Computed values

Compound	Space group	System	Method	Remark	G/A (ballistic) across (001) [×10¹⁵ S/m²]	G/A (ballistic) across (110) [×10¹⁵ S/m²]	G/A (ballistic) across (111) [×10¹⁵ S/m²]
rock-salt LaS	Fm$\bar{3}$m	r2SCAN-relaxed structure	HSE	without dispersion, so weakly bound layers or chains may lie too far apart	0.643	0.667	0.676